Simulation summary

[PET-OMat-S (machine-learned potential)] β1-Ni3Si, +2% biaxial strain in the (001) plane, other dimensions held: softest optical mode frequency at q = 0 (negative if unstable) = 170.3 cm⁻¹
[DFT (PBEsol)] scheelite-type NaReO4, +3.6% biaxial strain in the (001) plane, other dimensions held: softest optical mode frequency at q = 0 (negative if unstable) = 62.52 cm⁻¹, ⟨ε∞⟩ = 2.924, directionally averaged long-wavelength refractive index = 1.710, ne − no = 0.071
[WC] Li2CrSe2 [P-4m2, no. 115]: softest optical mode frequency at q = 0 (negative if unstable) = 88.79 cm⁻¹
[DFT (PBEsol)] Y2O3 [R-3c], on the lattice of In2O3: softest optical mode frequency at q = 0 (negative if unstable) = 161.5 cm⁻¹
[MACE-MPA-0 (machine-learned potential)] MgHfO3 [C2/m, no. 12]: softest optical mode frequency at q = 0 (negative if unstable) = 68.52 cm⁻¹
[GFN1-xTB (tight binding)] CuPt-ordered Ga2PAs [R3m]: softest optical mode frequency at q = 0 (negative if unstable) = 58.83 cm⁻¹
[PET-OMAD-S+D3(BJ) (machine-learned potential)] ordered MoS0.75Te1.25 [Pm, no. 6]: softest optical mode frequency at q = 0 (negative if unstable) = 29.98 cm⁻¹
[PBE+D4] BiInSe3, sheet: softest optical mode frequency at q = 0 (negative if unstable) = 32.37 cm⁻¹